Computed values

Compound & Symmetry & Case & measured & Method & Remark & Result \\
\hline
the aqueous cleavage of the Si-Si bond of Si(SiH3)(CH3)(OH)-SiH3 (a cluster model of silicon with carbon) by OH⁻ & - & 3 further explicit waters, etchant at 1 mol/L, associative path & - & DLPNO-CCSD(T)/CBS//B3LYP-D4 plus ωB97M-V/SMD solvation & this method missed its lab check & free energy of the product complex with respect to the isolated reactants at 25 °C -99.4 kJ/mol \\
vanadium metal & No. 229 & slip along [001] on the (110) plane & - & LDA on r2SCAN geometries & not checked against measurements & unstable stacking energy, atoms relaxed only perpendicular to the fault plane 1401 mJ/m² \\
the reaction Ir(CH2CHCH2)2* → Ir(CH2CHCH2)(CH2CCH2)* + H* on Ir(211) & - & - & - & r2SCAN+rVV10//rev-vdW-DF2 & the same calculation in rev-vdW-DF2 missed its lab check & barrier height from the adsorbed reactant to the transition state 0.57 eV \\
molybdenum & No. 229 & freestanding 0.79-nm-diameter nanowire oriented along the [110] direction, 14 atoms per unit cell & - & PBEsol on rescaled r2SCAN geometries & this method missed its lab check on elements' work functions & Φ 3.89 eV \\
Pca2₁ ZrO₂ with 6.25% Fe on cation sites, compensated by vacancies on 1.56% of O sites & - & zero stress, one Zr₃₀Fe₂O₆₃ SQS supercell, coherent switching, oxygen moving across the cation planes, Pbcm pathway & - & LDA & the same calculation in r2SCAN+rVV10 missed its lab check; real films switch at far lower fields & intrinsic coercive field for forward switching, from the steepest slope of the energy path 13.7 MV/cm; backward intrinsic coercive field (maximum-slope estimate from the switching path) 13.0 MV/cm \\
La,Gd-codoped m-ZrO₂ (P21/c), 3.12% La and 3.12% Gd per cation site, compensating V_O on 1.56% of O sites & - & stress-free, Zr₃₀LaGdO₆₃ SQS supercell, one configuration & - & GGA-PBEsol & not checked against measurements & short lattice constant of the pseudocubic cell 5.152 Å; intermediate pseudocubic lattice parameter 5.237 Å; pseudocubic long-axis length 5.315 Å \\
gas-phase dissociation InCl(OEt) → In(OEt) + Cl & - & - & - & CCSD(T)//ωB97X-D3(BJ) & not checked against measurements & energy required to break the bond at T = 0 K 1.94 eV \\
isolated neutral N–Si atom pair & - & lowest electronic state found, head-on collision, vs. center-of-mass energy & - & scalar-relativistic MP2 & not checked against measurements & distance of closest approach at 1000 eV 0.3051 Å \\
In-substituted wurtzite Al₀.₇₅Sc₀.₂₅N (4.17% cation-site substitution) & - & stress-free, Al₃₄Sc₁₂In₂N₄₈ SQS supercell, one configuration & - & r2SCAN+rVV10 & this method missed its lab check & kt² 14.3 % \\
the Σ67 (337)[1-10] symmetric tilt grain boundary in rock-salt TiC & - & - & - & r²SCAN & not checked against measurements & grain boundary energy per unit area 2.186 J/m2; V_exc per unit area 0.18 Å \\
wet-etch step in which aqueous OH⁻ breaks the Hf-O bond of the HfO₂ cluster model Hf(OH)₃-OHf(OH)₃ & - & 1 further explicit water, etchant at 1 mol/L, hydrolysis & - & r2SCAN-D4/SMD//B3LYP-D4 & this method missed its lab check; includes the metal's uptake of water; the metal may hold too few waters; with so few waters the separated reactants lie too high, so the etchant seems too reactive; forms with a further bridge, which can be much lower, were left out & Gibbs energy change ΔG for forming the prereaction complex from the separated reactants at 25 °C -101.7 kJ/mol; ΔG‡ (Hf–O cleavage, 25 °C, vs. separated reactants) -50.1 kJ/mol; free energy of the product complex with respect to the isolated reactants at 25 °C -52.9 kJ/mol \\
substitutional Y on the W site in amorphous WN & - & averaged over the different sites & - & RPBE on r2SCAN geometries & not checked against measurements; a learned potential made the glass & E_sub (vs. bulk Y and bulk W) -2.02 eV \\
the fourth transition state in the aqueous cleavage of the Si-O bond of SiF3-OB(OH)3⁻ (a cluster model of borosilicate glass) by acid hydrolysis with H3O⁺ & - & 3 further explicit waters, etchant at 1 mol/L, associative path; at this point: Si-O breaks & - & ωB97M-V/SMD//B3LYP-D4 & - & Wiberg index of the scissile Si–O bond to the leaving group 0.24; net atomic charge of the silicon centre from intrinsic atomic orbitals 2.05 e; IAO charge q(O) of the leaving atom -0.72 e \\
slab model of the tetragonal HfO₂ (101) surface (P42/nmc, free-standing, 6 cation layers) & - & indexed with a = 3.6 Å, b = 3.6 Å, c = 5.2 Å, no adsorbates, Nd-doped in the second cation layer, 2 Nd on Hf sites and 1 O vacancy per 45 Å² cell & - & r2SCAN on r2SCAN+rVV10 geometries & not checked against measurements; the doped film is only metastable & solution energy (taking up hexagonal Nd2O3 and giving off monoclinic HfO2) -0.582 eV per Nd; change in vacuum-level discontinuity on dopant incorporation (surface near the dopants minus remote surface) -1.35 eV \\
Cl at the Σ3 (111)[1-10] symmetric tilt grain boundary in fcc Rh & - & one solute atom per 0.75 nm² & - & GGA-PBEsol & only its sign in r2SCAN was checked against measurements & change in Griffith work of interfacial separation per solute atom (Rice-Wang, negative if embrittling), solute kept at the site where cleavage finds it -3.37 eV \\
gaseous TeMe⁻ & - & singlet, anion of: methyltellurium & - & ωB97X-D3(BJ) & - & Hirshfeld atomic charge of Te -0.76 e; charge on the methyl ligand from Hirshfeld population analysis -0.24 e \\
columbium & No. 229 & 1/2[11̄1](110) slip, biaxially stretched by 2% in the plane & - & RPBE on r2SCAN geometries & not checked against measurements & unstable stacking energy, atoms relaxed only perpendicular to the fault plane 680 mJ/m² \\
HfSiO4 & I41/amd & Si on Hf's site, charge -1, spin 1/2, about C1 symmetry, nucleus: O with 2 Si at 1.65 to 1.75 Å and 1 Hf at 2.35 Å, 1.75 Å from the atom with the most spin & - & r2SCAN on HSE06 geometries & in a test radical the isotropic part was over 25% off the all-electron value & isotropic ¹⁷O HFCC -78.1 MHz; b(¹⁷O) in A∥ = a + 2b -7.49 MHz \\
the reaction SiI3* → SiI2* + I* on Si-terminated IrSi(011) (axes b < a < c) & - & - & - & rev-vdW-DF2 & this method missed its lab check; the saddle has no imaginary mode on a rigid slab & barrier height from the adsorbed reactant to the transition state 0.00 eV \\
a parallel bilayer of MoSe2 with its upper layer shifted 1/6 of the cell's long diagonal from AbA AbA stacking & - & under a vertical pressure of 2 GPa, sites lettered from the bottom, anions in capitals, AbA BcB is at 1/3 & - & r2SCAN+rVV10 & not checked against measurements & total energy (enthalpy under pressure) referenced to AbA BcB stacking 85.01 meV per unit cell; interlayer distance between facing atomic planes 3.363 Å; potential step (top vacuum minus bottom vacuum) -14.1 mV \\
CsCl-type CaPd & - & - & a = 3.518 Å (cP2) & r²SCAN & - & cell parameter a 3.504 Å \\
CaPtIn₂ & No. 63 & relaxed using the r2SCAN functional, a the shortest axis and b the longest & - & r2SCAN + SOC + Boltzmann transport with a constant mean free path & not checked against measurements & orbital magnetoresistance with the field perpendicular to the current (three-axis average, field × mean free path = 100 T nm) 2.8 %; orbital magnetoresistance with the field perpendicular to the current (three-axis average, field × mean free path = 1000 T nm) 66 %; orbital contribution to the longitudinal magnetoresistance at Bλ = 100 T nm, averaged over x, y and z 0.85 %; orbital contribution to the longitudinal magnetoresistance at Bλ = 1000 T nm, averaged over x, y and z 16 % \\
cyclo[C(CH₂)CCHCHCH]* + * → cyclo[C(CH)CCHCHCH]* + H* over Pt(111) & - & - & - & RPBE//rev-vdW-DF2 & - & barrier height from the adsorbed reactant to the transition state 0.88 eV \\
Al₂O₃/SiO₂ on a (001)-oriented silicon substrate & - & Si atom (bonded to 3 Si at 2.37 to 2.38 Å; 0.0 Å from the defect's centre; 0.3 Å into the Si from the Si/SiO2 interface at the channel's lower face) at a Si dangling bond (backed by three Si) (charge -1; 0.3 Å into the Si from the Si/SiO2 interface at the channel's lower face) in a stack & - & PBEsol ΔSCF on HSE06 geometries & atoms' shifts narrowly missed their lab check; one small model of the interface; the frozen core made Si's shifts 12% too large in test molecules & ΔBE (Si 2p, same atom, with defect minus without) -1.21 eV; initial-state Si 2p binding energy shift relative to the same atom in the defect-free structure -0.92 eV; final-state (screening) contribution to the Si 2p binding energy shift relative to the same atom in the defect-free structure -0.29 eV \\